NaAlSiO4 in P21/m by DFT-r2SCAN => net spin moment 0.00 μB/atom
C54 TiSi2 in Fddd by revTPSS => net spin moment 0.00 μB/atom
ScFe8Ga4 in I4/mmm by DFT-r2SCAN => net spin moment 1.49 μB/atom
Bi2LuO4Br in P4/mmm, #123 by DFT-r2SCAN => net spin moment 0.00 μB/atom
Zn9Ni2Ba in I41/amd, #141 by DFT-r2SCAN => net spin moment 0.00 μB/atom
ScKSiO4 in P31c, #159 by DFT-r2SCAN => net spin moment 0.00 μB/atom
Ni8Mg3Er in R3m, #160 by DFT-r2SCAN (remark: 4f moments left out; the magnetic order is undecided) => net spin moment 0.00 μB/atom
ilmenite-type SnTiO3 in R-3, #148 by HSE06+D3 => net spin moment 0.00 μB/atom
Sc2La2SrO7 in P42/mnm, #136 by DFT-HSE06 => net spin moment 0.00 μB/atom
GaPtSc in Pnma, #62 by DFT-r2SCAN => net spin moment 0.00 μB/atom
Bi2SeS2 in R-3m, #166 by rev-vdW-DF2 => net spin moment 0.00 μB/atom
Ni8Co2Li in C2/m, #12 by DFT-r2SCAN => net spin moment 0.83 μB/atom
LiCa2Si2 in P4/mbm by DFT-r2SCAN => net spin moment 0.00 μB/atom
elpasolite GaKRb2F6 in Fm-3m, #225 by DFT-r2SCAN => net spin moment 0.00 μB/atom
Ge3TeSe2 in P3m1, #156 by rev-vdW-DF2 => net spin moment 0.00 μB/atom
RhMn3As4 in Pm, #6 by DFT-r2SCAN => net spin moment 1.00 μB/atom
RuLa2N3 in Immm, #71 by DFT-r2SCAN => net spin moment 0.00 μB/atom
Cd2Ge2Sb3N in C2 by DFT-PBEsol => net spin moment 0.00 μB/atom
C15 CaAl2 in Fd-3m by DFT-r2SCAN => net spin moment 0.00 μB/atom
Ni13Fe3 in P-6m2, #187 by DFT-r2SCAN => net spin moment 1.15 μB/atom
ZrNi4Cu3O12 in Im-3, #204 by DFT-r2SCAN => net spin moment 0.25 μB/atom
cubic Laves phase Co2Y in Fd-3m, #227 by DFT-r2SCAN => net spin moment 0.67 μB/atom [experiment: Co2Y (amorphous): saturation moment per atom 1.07 μB (per Co atom, extrapolated to 0 K)]
BeK4As2 in R-3m, #166 by r2SCAN+rVV10 => net spin moment 0.00 μB/atom
Na6OTe2 in Fm-3m by r2SCAN+rVV10 => net spin moment 0.00 μB/atom
NbCu2TlS4 in Ama2, #40 by r2SCANh => net spin moment 0.00 μB/atom
Bi2HgCa3 in P-3m1, #164 by DFT-r2SCAN => net spin moment 0.00 μB/atom
Cu3Ge in P63/mmc, #194 by DFT-r2SCAN => net spin moment 0.00 μB/atom
HfMg in P4/nmm, #129 by optB86b-vdW => net spin moment 0.00 μB/atom
W2Nb2Ta in Cmcm, #63 by DFT-r2SCAN => net spin moment 0.00 μB/atom
Nb2TeSe2 in P21/m by DFT-r2SCAN => net spin moment 0.00 μB/atom
Zn4TeSe3 in R3m, #160 by HSEsol => net spin moment 0.00 μB/atom
V2SrO6 in Pbcn, #60 by DFT-HSE06 => net spin moment 0.00 μB/atom